Computed values

G0W0 with spin-orbit coupling run on Sr3SnS4 in R3m finished: theoretical band-gap energy = 1.91 eV
r2SCAN meta-GGA run on trigonal ordered Mg₁.₅Cd₁.₅O in P-3m1, No. 164 finished: theoretical band-gap energy = 0.00 eV
r2SCAN meta-GGA run on hexagonal La₂Mg in P-62m, No. 189 finished: theoretical band-gap energy = 0.00 eV
r²SCAN+rVV10 run on hexagonal RbHfS₂ in P6₃/mmc, No. 194 finished: theoretical band-gap energy = 0.00 eV
HSE06 hybrid DFT run on cubic Ba₂GaTaO₆ in Fm-3m, No. 225 finished: theoretical band-gap energy = 5.58 eV
r²SCAN+rVV10 run on trigonal Ba₆N₃HI₂ in P-3m1, No. 164 finished: theoretical band-gap energy = 1.28 eV
HSE06 hybrid DFT run on orthorhombic Tl₂BaO₄ in Pnma, No. 62 finished: theoretical band-gap energy = 1.34 eV
r²SCAN+rVV10 run on NaF in Cmme finished: theoretical band-gap energy = 6.21 eV [experimental value: NaF (NaCl structure, Fm-3m): band gap = 11.6 eV]
r2SCAN meta-GGA run on SrTaF7 in P21/m finished: theoretical band-gap energy = 6.30 eV
DFT (PBEsol) run on Li2MoO4·H2O in P21 finished: theoretical band-gap energy = 4.62 eV
DD-r²SCANH run on trigonal Li₂TiCl₆ in P-31m, No. 162 finished: theoretical band-gap energy = 3.88 eV
HSE06 hybrid DFT run on tetragonal Cs₃MgH₅ in I4/mcm, No. 140 finished: theoretical band-gap energy = 3.47 eV
HSE06 hybrid DFT run on trigonal Li₅Zn₂P₃ in P3m1, No. 156 finished: theoretical band-gap energy = 1.92 eV
r²SCAN+D4 run on Hg3RhSe2F5 in C2/m finished: theoretical band-gap energy = 0.72 eV
HSE06 hybrid DFT run on B2 thallous bromide finished: theoretical band-gap energy = 2.46 eV [experimental value: band gap = 2.68 eV (CsCl type, indirect)]
HSE06+D3 run on trigonal Cd₃IBr₅ in P31m, No. 157 finished: theoretical band-gap energy = 3.81 eV